Computed values

LAK on r²SCAN geometries gives an In atom (bonded to 5 O; 2.52 Å from the defect) at an O vacancy holding two H (charge 0; as two H on metals; the missing O was bonded to 1 In and 3 Zn; nearest metals Zn at 1.9 Å, In at 2.0 Å, Zn at 2.1 Å, Zn at 2.9 Å and Zn at 3.1 Å) in reduced-density amorphous InGaZnO4 (ρ = 4.75 g cm⁻³) (remark: such values missed their lab check, which had only other elements; a learned potential made the glass) a ¹¹⁵In quadrupole coupling C_Q (eQV_zz/h) of -94 MHz.